DFT results

a bilayer of HfSSe (Se-Hf-S from the bottom) on HfS2 in AbC CaB stacking, sites lettered from the bottom, anions in capitals, strained to a common lattice; rev-vdW-DF2 (remark: not checked against measurements); electrostatic potential of the top vacuum region relative to the bottom one: 33.2 mV
a bilayer of GaSe-type Ga2SSe (Se-Ga-Ga-S from the bottom) on GaSe in AbbA CaaC stacking, sites lettered from the bottom, anions in capitals, strained to a common lattice; HSE06-D3(BJ) on r2SCAN+rVV10 geometries (remark: not checked against measurements); electrostatic potential of the top vacuum region relative to the bottom one: -200.1 mV
AbC CbA-stacked PtSSe/PtS₂ heterobilayer with PtSSe on top, ordered Se-Pt-S from the bottom, sites lettered from the bottom, anions in capitals, strained to a common lattice; optB86b-vdW (remark: not checked against measurements); electrostatic potential of the top vacuum region relative to the bottom one: -621.8 mV
a bilayer of PtSSe (Se-Pt-S from the bottom) on HfS2 in AbC AbC stacking, sites lettered from the bottom, anions in capitals, strained to a common lattice; HSE06-D3(BJ) on r2SCAN+rVV10 geometries (remark: not checked against measurements); electrostatic potential of the top vacuum region relative to the bottom one: -820.3 mV